Simulation summary

formula; space group; system; theory; quadrupole coupling eQVzz/h of ⁶⁷Zn [MHz]; net spin on the atom (in its Voronoi cell) [electrons]
zincite (ZnO); -; complex of a Zn-site vacancy and a Si dopant on a Zn site, charge +1, spin 1/2, about C1 symmetry, nucleus: Zn with 4 O at 1.94 to 2.00 Å, 2.0 Å from the atom with the most spin, the higher in isotropic coupling's size of 2 such; PBEsol on HSE06 geometries; 11.8; 0.015
InGaZnO₄ (indium gallium zinc oxide); P2/m, #10; Cr dopant on a Ga site, Ga and Zn ordered in rows, charge +2, spin 1/2, about Cs symmetry, nucleus: Zn with 4 O at 1.95 to 2.02 Å, 3.31 Å from the atom with the most spin, mean of 2 alike; r2SCAN on HSE06 geometries; -7.82; 0.002